Computed values

Formula; Symmetry; Case; Functional; Energy of substitution [eV]
GeSiO₄; Cmmm, orthorhombic; chlorine dopant on an oxygen site (Cl(O)) (next to 1 Ge and 2 Si), 1 in 16; PBEsol; 5.86